Calculated properties

| formula | case | functional | remark | ¹⁷O C_Q [MHz] | asymmetry parameter η of the electric field gradient tensor |
|---|---|---|---|---|---|
| InGaZnO₄ in a low-density amorphous state at 5.53 g/cm³ | O atom (neighbours Ga at 1.80 Å (which has 3 O), Zn at 2.20 Å (5 O), In at 2.22 Å (5 O), In at 2.40 Å (6 O); 2.51 Å from the defect) at an O vacancy (charge +2; the missing O was bonded to 2 In, 1 Ga and 1 Zn; nearest metals Ga at 2.2 Å, In at 2.3 Å, In at 2.6 Å, Zn at 3.7 Å and Zn at 3.7 Å) | LAK on r2SCAN geometries | such values missed their lab check; a learned potential made the glass; includes a lasting rearrangement of the glass | 5.21 | 0.24 |